| Compound | Space group | Case | Method | E_surf [J m⁻²] |
|---|---|---|---|---|
| Sr2AlIrO6 | Fm-3m | (110) surface | r2SCAN meta-GGA | 1.5 |
| In3Al2BiSb4 | No. 160 | (11-23) surface plane | r2SCAN+rVV10 | 0.6 |